DFT-r2SCAN gives Cd<sub>4</sub>Al<sub>6</sub>O<sub>12</sub>Te in I-43m (at T = 300 K) a lattice thermal conductivity of 5.9 W/(m·K), a monoisotopic lattice thermal conductivity of 6.6 W/(m·K), a lattice thermal conductivity of a polycrystal with 100 nm grains of 3.0 W/(m·K), a thermal diffusivity α (lattice only) of 3.1 mm²/s, a C<sub>V</sub>/V of 1.89 MJ/(m³ K) and a heat-capacity-weighted anharmonic phonon linewidth as a percentage of frequency of 1.3.
DFT-r2SCAN gives RhAsSe in P2<sub>1</sub>3 a high-frequency relative permittivity of 18.7, an ionic dielectric constant of 3.76, an index of refraction of 4.33, a birefringence of 0.000, a sub-bandgap reflectance of 0.390 and an α<sub>el</sub> of 10.9 Å³ per formula unit.
DFT-r2SCAN gives Ca3AuN in Pm-3m a pressure dependence ∂ν<sub>i</sub>/∂P of the highest-frequency vibration of 11.3 cm-1/GPa, a mode Grüneisen parameter of the highest-frequency phonon of 2.04, a lowest Grüneisen parameter among modes from 50 cm-1 upward of 0.2 and a B<sub>0</sub> of 59 GPa.
DFT-r2SCAN gives melilite-type Er<sub>2</sub>Be<sub>2</sub>GeO<sub>7</sub> a k²_max (thickness-shear mode) of 0.8 %, a maximum e<sub>31</sub>,f of 0.33 C/m² and a maximum energy harvesting figure of merit of 0.95 GPa.
DFT-r2SCAN predicts that tetragonal Cu<sub>2</sub>S has an rms atomic displacement of copper per Cartesian direction at 298 K of 0.119 Å and an rms atomic displacement of sulfur per Cartesian direction at 298 K of 0.099 Å.
r2SCAN+rVV10 gives CsAgCl<sub>2</sub> in Cmcm (remark: without LO-TO splitting) a highest optical phonon frequency at Γ of 220 cm⁻¹.
DFT-r2SCAN predicts that La3Ni4Si4 in Immm has an a-axis resistivity at 300 K of 59 μΩ-cm, a ρ (I ∥ b) at 300 K of 71 μΩ-cm and a c-axis resistivity at 300 K of 86 μΩ-cm.
r2SCAN+U predicts that ZrTaVO<sub>6</sub> in P4<sub>2</sub>nm (at T = 300 K) has a lattice thermal conductivity of 7.3 W/(m·K), a monoisotopic lattice thermal conductivity of 7.3 W/(m·K), a lattice thermal conductivity of a polycrystal with 100 nm grains of 4.9 W/(m·K), a thermal diffusivity α (lattice only) of 2.7 mm²/s, a C<sub>V</sub>/V of 2.71 MJ/(m³ K) and a heat-capacity-weighted anharmonic phonon linewidth as a percentage of frequency of 2.4.